First-principles data

We ran TASK on a (11-20) slab of CCr2N3Ti2 in R-3m (5.9 Å film) (remark: doubtful) and found that its work function is 3.49 eV.
We ran HSE06 on Mg6NiO8 in Fm-3m and found that its ΔHf is -2.43 eV per atom.